DFT results

formula, symmetry, case, theory, bulk elastic modulus [GPa]
SrCa2YTe4, P2/m, -, PBEsol, 45
FeSc₃Se₆, R3̄, -, PBEsol, 61
Zn₃Pt₅, Cmmm, -, MACE-MPA-0 (machine-learned potential), 187
ordered W₀.₅Mo₀.₅O₃, P4/nmm, -, PET-OMAD-S (machine-learned potential), 141
La4In2O, I4/mmm, -, r2SCAN, 56
ZnPtY₂O₆, R3̄, -, MACE-MPA-0 (machine-learned potential), 113
Cs2RbVOF5, I4mm, -, PET-OMat-S (machine-learned potential), 31
Ba3GeO, Pm-3m, on the lattice of Ba3SnO, MACE-MPA-0 (machine-learned potential), 29
CoCN2, P63/mmc, -, PBEsol, 190
Mo2ZrTiSi4, Pm, -, PET-OMAD-S (machine-learned potential), 176
Li₂Ba₂PBi, P6̄m2, -, PBEsol, 35
AlCa₂Ba, Cmcm, -, HSE06, 20